According to r2SCAN+rVV10, tetragonal potassium barium bismuth oxide (KBa4Bi3O) (space group I4/mcm) (T = 300 K) has a frequency below which heat is carried (50%) of 24 cm-1 and a frequency below which heat is carried (90%) of 87 cm-1.
At the DFT (r2SCAN) level, monoclinic Tb2OS2 (space group P21/c) (T = 300 K) shows a lattice thermal conductivity within one 100 nm grain (a) of 2.2 W/(m K), a lattice thermal conductivity within one 100 nm grain (b) of 2.8 W/(m K) and a lattice thermal conductivity within one 100 nm grain (c) of 2.5 W/(m K).
According to DFT (r2SCAN), L12 TaRh3 (space group Pm-3m) has a plasma energy of 5.6 eV, a root mean square Fermi speed of 0.62 ×10⁶ m/s, a states of both spins at Fermi level of 0.46 per eV per atom, an electron phonon coupling lambda of 0.24, a transport electron phonon coupling of 0.24 and a phonon energy below which half of the transport coupling lies of 21 meV.
According to HSE06 + SOC, electrons in hexagonal Ca2NI (space group P63/mmc) has a highest power factor over relaxation time (300 K) of 14 ×10¹⁰ W/(m K² s), a highest power factor over relaxation time (600 K) of 35 ×10¹⁰ W/(m K² s) and a highest power factor over relaxation time (900 K) of 57 ×10¹⁰ W/(m K² s).
At the HSE06 + SOC level, holes in monoclinic barium magnesium aluminum nitride (BaMg2Al2N4) (space group Cm) shows a Seebeck coefficient at 600 K (doping 1e+18 per cm³) of 707 μV/K, a Seebeck coefficient at 600 K (doping 1e+19 per cm³) of 509 μV/K, a Seebeck coefficient at 600 K (doping 1e+20 per cm³) of 315 μV/K and a Seebeck coefficient at 600 K (doping 1e+21 per cm³) of 148 μV/K.
At the PBEsol + SOC level, Pt2Te3 (space group R-3m) shows a plasma energy of 3.5 eV, a root mean square Fermi speed of 0.64 ×10⁶ m/s, a states of both spins at Fermi level of 0.27 per eV per atom, an electron phonon coupling lambda of 0.25, a transport electron phonon coupling of 0.23 and a phonon energy below which half of the transport coupling lies of 12 meV.
According to DFT (r2SCAN), rhombohedral beta-CuSCN has a refractive indices for light polarised (across c) of 1.943 and a refractive indices for light polarised (along c) of 2.498.
According to r2SCAN + SOC, holes in monoclinic Bi2TeO6 (space group P21/c) (remark: The holes are so heavy that they may hop rather than move in bands, which the calculation assumes) has a highest power factor over relaxation time (300 K) of 12 ×10¹⁰ W/(m K² s), a highest power factor over relaxation time (600 K) of 13 ×10¹⁰ W/(m K² s) and a highest power factor over relaxation time (900 K) of 14 ×10¹⁰ W/(m K² s).
According to DFT (r2SCAN), tetragonal Na5Sm4Si4O16F (space group I-4) (remark: 4f levels left out) has a theoretical least direct gap of 5.52 eV.
According to DFT (r2SCAN), monoclinic yttrium aluminum nitride (YAl7N8) (space group Cm) (T = 600 K) has a lattice thermal conductivity (a) of 17 W/(m K), a lattice thermal conductivity (b) of 19 W/(m K) and a lattice thermal conductivity (c) of 18 W/(m K).
According to r2SCAN and r2SCAN+rVV10, monoclinic Ba2CuO2I (space group P21/m) has an electronic permittivity of 3.77, an ionic permittivity of 4.31, a refractive index of 1.94, a birefringence of 0.058, a reflectance below the gap of 0.103 and an electronic polarisability of 19.2 Å³ per formula unit.
According to r2SCAN + SOC, electrons in ZnC2S2O6F6 (space group R-3) has a highest power factor over relaxation time (300 K) of 5.1 ×10¹⁰ W/(m K² s), a highest power factor over relaxation time (600 K) of 8.0 ×10¹⁰ W/(m K² s) and a highest power factor over relaxation time (900 K) of 8.1 ×10¹⁰ W/(m K² s).